{"compound": "[Al(NO3)(OH)(H2O)4]⁺(aq)", "system": "octahedral, singlet, ligand bound by 1 O; ligand, in any protonation state: nitrate", "method": "B3LYP-D4/C-PCM with 12 explicit outer waters", "average Al–O bond distance to the ligand [angstrom]": 2.009, "average Al–OH bond length [angstrom]": 1.806, "mean Al–O(water) bond distance [angstrom]": 1.922, "number of hydrogen bonds donated to outer-sphere water molecules": 7, "nHB accepted from outer-shell waters": 3}
{"compound": "gas-phase reaction Co(Me-amd)2 → CoH(Me-amd) + CH3NC(CH3)NCH2", "system": "Me-amd: N,N'-dimethylacetamidinate", "method": "ωB97M-V", "remark": "this method missed its lab check on main-group barriers; the saddle lies below the separated products; a ground state's spin is unsure; a bond opens before this saddle, over an unknown barrier", "activation enthalpy at 298 K (one step) [kJ mol⁻¹]": 165.0, "transition-state entropy relative to reactants at 298 K and 1 bar, one step [J/(mol K)]": -16}
{"compound": "wurtzite gallium nitride", "system": "arsenic dopant on a nitrogen site, charge state 0, defect concentration 1×10²⁰ cm⁻³, orientational average", "method": "HSE06 (partly with r2SCAN force constants) + T-matrix and Boltzmann transport", "remark": "the same calculation in r2SCAN missed its lab check", "200 K lattice thermal conductivity [W/m·K]": 187, "400 K lattice thermal conductivity [W/m·K]": 98.5, "600 K lattice thermal conductivity [W/m·K]": 69.4}
{"compound": "fluorinated α-Al2O3(0001) surface bearing 15.3 bridging F/nm², after 1.5 O/nm² were each substituted by 2 F", "system": "1.37 nm² surface cell", "method": "RPBE//r2SCAN+rVV10", "remark": "a rebuilt layer, which a real surface needn't reach", "vacuum level shift relative to the unmodified surface, referenced to the electrostatic potential deep in the slab [eV]": 0.94}
{"compound": "LaGa6", "space_group": "P4/nbm", "system": "r2SCAN structure", "method": "GGA-PBEsol", "ρλ along the a axis at constant λ [×10⁻¹⁶ Ω m²]": 22.1, "c-axis ρ₀λ figure of merit in the constant-mean-free-path approximation [×10⁻¹⁶ Ω m²]": 48.0, "product of bulk resistivity and electron mean free path ρ0λ (constant λ, conductivity averaged over directions) [×10⁻¹⁶ Ω m²]": 27.0}
{"compound": "W_5 cluster adsorbed on Cu(111)", "system": "lowest-energy structure found, unreacted with the surface", "method": "GGA-PBEsol", "remark": "the same calculation in r2SCAN+rVV10 missed its lab check", "island binding energy per atom with respect to well-separated adatoms (> 0 if bound) [eV]": 2.99, "energy per atom above the bulk-metal reference [eV]": 2.58, "per-atom atomisation energy of the adsorbed cluster into gas-phase atoms, leaving the clean slab [eV]": 6.57, "binding energy relative to separate adsorbed clusters of 3 and 2 atoms (positive if bound) [eV]": 3.09}
{"compound": "amorphous phase of InGaZnO4 (270 K/ps quench)", "system": "In atom (neighbours O at 2.06, 2.12, 2.15, 2.29, 2.31 and 2.45 Å; nearest metal Zn at 2.93 Å; 3.43 Å from the defect) at interstitial H (charge +1; as a hydroxyl; nearest metals Zn at 2.5 Å, Ga at 2.6 Å, In at 2.6 Å, Zn at 2.9 Å and In at 3.1 Å)", "method": "LAK ΔSCF on r2SCAN geometries", "remark": "not checked against measurements; a learned potential made the glass; without the cell's charged background, about 0.2 eV higher per unit of positive charge", "In 3d BE shift vs. mean In BE of the defect-free film [eV]": -0.04}
{"compound": "hydroxylated wurtzite ZnO(0001), with 5.6 bridging OH per nm²", "system": "S atom (in C2H5S; bonded to C, and to Zn of the surface; accepting an H bond from O) of reacted EtSH (split into C2H5S (on Zn) and H (on O)), coverage 0.92 per nm²", "method": "r2SCAN on r2SCAN+rVV10 geometries", "remark": "the slab has an unscreened polarization field; other products may be lower", "ground-state QTAIM charge of S [e]": -0.56, "final-state Bader charge of S, including the core-hole charge [e]": -0.30, "Bader electron gain ΔN of the adsorbate in response to core ionization (overestimates the transferred charge)": 0.32}
{"compound": "gas-phase dissociation Zn(CH2Ph)Cl → Zn(CH2Ph) + Cl", "method": "PBE0-D3(BJ)//ωB97X-D3(BJ)", "remark": "not checked against measurements", "dissociation energy at 0 K [eV]": 4.47}
{"compound": "amorphous Ga-Zn oxide (Ga:Zn = 1:2)", "system": "O atom (bonded to 1 Ga and 3 Zn; 2.29 Å from the defect) at interstitial H (charge -1; as a hydroxyl; nearest metals Zn at 2.4 Å, Ga at 2.5 Å, Zn at 2.5 Å, Zn at 2.5 Å and Ga at 3.0 Å)", "method": "r²SCAN", "remark": "such values missed their lab check; a learned potential made the glass; metals trap two of the electrons, and in HSE06 such forms are almost never as stable as charge +1; the sign means little, as η is near 1", "¹⁷O quadrupolar coupling constant C_Q [MHz]": 2.75, "EFG asymmetry parameter η": 0.96}
{"compound": "gas-phase ion-pair formation e⁻ + ZnH(iPr) → Zn(iPr)⁺ + H⁻ + e⁻", "method": "PBE0-D3(BJ)//ωB97X-D3(BJ)", "remark": "not checked against measurements", "minimum energy thermochemically required for the reaction at 0 K [eV]": 9.24}
{"compound": "elementary step AlH(CH3)2Cl* + TiCl3* → Al(CH3)2Cl* + TiHCl3* on the Al-terminated (110) surface of γ-TiAl", "method": "r2SCAN+rVV10//rev-vdW-DF2", "remark": "the same calculation in rev-vdW-DF2 missed its lab check; a bond is so stretched that an adsorbate may be little more than its pieces; the energy of spin polarization is rev-vdW-DF2's; the barrier may be far too high, as the path may not begin at the reactant's lowest pose; the path may not begin at the reactant's pose; no saddle, as the path falls straight to the products; the slab's lower magnetic state isn't used", "barrier along the proposed path, relative to the separately adsorbed reactants [eV]": 0.56}
{"compound": "amorphous indium gallium zinc oxide with an atomic ratio of In:Ga:Zn = 1:2:1", "system": "In atom (neighbours O at 2.13, 2.19, 2.28, 2.43 and 2.61 Å; nearest metal Ga at 2.98 Å; 2.55 Å from the defect) with the most spin in its sphere at an O vacancy holding one H (charge 0; as H on metal; the missing O was bonded to 3 In and 1 Ga; nearest metals Ga at 2.2 Å, In at 2.4 Å, In at 2.5 Å, In at 2.6 Å and Zn at 3.1 Å)", "method": "r²SCAN", "remark": "not checked against measurements; a learned potential made the glass; it may ionize in a larger cell; this method's Ga and In couplings were 30 to 70% too small in two measured radicals; the isotropic part lacks core polarization; this form is never the stable one in HSE06", "isotropic part of the ¹¹⁵In hyperfine tensor [MHz]": 7073, "principal ¹¹⁵In hyperfine coupling constant of least magnitude [MHz]": 7019, "¹¹⁵In A-tensor principal value (middle by absolute value) [MHz]": 7029, "principal value of A(¹¹⁵In) with the largest magnitude [MHz]": 7171}
{"compound": "RP Ca3Sn2O7", "system": "orthorhombic Cmc2_1, stress-free, axes of the undistorted Ruddlesden-Popper cell, a ≤ b", "method": "GGA-PBEsol", "remark": "the same calculation in PBEsol on the r2SCAN+rVV10 structure missed its lab check", "optical dielectric constant ε_opt (E ∥ a)": 4.17, "optical dielectric constant along the b axis": 4.17, "optical dielectric constant along the c axis": 4.07}
{"compound": "Σ21 (111) twist grain boundary in fcc Ag", "method": "r²SCAN", "remark": "this method missed its lab check; sensitive to the k-points", "specific grain boundary energy [J/m^2]": 0.207, "V_exc/A [angstrom]": 0.16}
{"compound": "gas-phase reaction Si(OEt)4 + H2S → Si(OEt)3(SH) + EtOH", "method": "r2SCAN-D4//PBE0-D3(BJ)", "remark": "not checked against measurements; the barrier from the reactants' complex may be much higher", "one-step activation enthalpy at 298 K relative to the separated reactants [kJ mol⁻¹]": 109.7}